First-principles data

## gallium nitride, B_{Ga}–Ca_{Ga} center, charge 0, spin 1/2, about Cs symmetry, nucleus: Ga with 4 N at 1.88 to 1.96 Å, 1.96 Å from the atom with the most spin, mean of 2 alike
r2SCAN on HSE06 geometries results
quadrupole coupling eQVzz/h of ⁶⁹Ga: 18.0 MHz
net spin on the atom (in its Voronoi cell): -0.006 electrons

## beta-Ga2O3 (C2/m), Ca on Ga's site next to interstitial Li, charge +1, spin 1/2, on the Ga site with 6 O at a mean 2.00 Å, about C1 symmetry, nucleus: Ga with 6 O at 1.94 to 2.07 Å, 2.07 Å from the atom with the most spin
DD-PBE0 on HSE06 geometries results
quadrupole coupling eQVzz/h of ⁶⁹Ga: 17.1 MHz
net spin on the atom (in its Voronoi cell): -0.005 electrons

## HZO (Pc, monoclinic), Ga_{Hf}–H_{i} center, polar orthorhombic phase, Hf and Zr in alternate (001) planes, charge +1, spin 1/2, about C1 symmetry, nucleus: Ga with 5 O at 1.92 to 2.01 Å and 1 H at 2.15 Å, part of the defect, 2.5 Å from the atom with the most spin
DD-PBE0 on HSE06 geometries results
remark: a lower, rearranged state exists
quadrupole coupling eQVzz/h of ⁶⁹Ga: 16.5 MHz
net spin on the atom (in its Voronoi cell): 0.000 electrons